Simulation summary

With r2SCAN, we obtain for orthorhombic Ba₄MgSi₂N₆ (No. 70) an atomic volume of 18 Å³ per atom. With r2SCAN, we obtain for tetragonal TiFePt₂ (No. 139) an atomic volume of 14 Å³ per atom.